Computed values

Calculations on Li4AgCu3F12 (Im-3, #204) with r2SCAN+U yield a reflectance dip wavelength of 490 nm and a minimum reflectance of the dip of 3 %.
Calculations on Y2TeSe (R3m, #160) with r2SCAN+rVV10 yield a reflectance dip wavelength of 470 nm and a minimum reflectance of the dip of 20 %.
With DFT (r2SCAN), we obtain for YPd2Sn (P21/m, #11) a reflectance dip wavelength of 460 nm and a minimum reflectance of the dip of 31 %.
Calculations on ZrRh4Al3 (R-3m, #166) with DFT (r2SCAN) yield a reflectance dip wavelength of 400 nm and a minimum reflectance of the dip of 40 %.